First-principles data

Crystal; Symmetry; Theory; Formation energy [eV/atom]
Fe₅Ta₆W; Cmmm, #65; r²SCAN; -0.03
Al₂Mn; Pnma, #62; r²SCAN; -0.25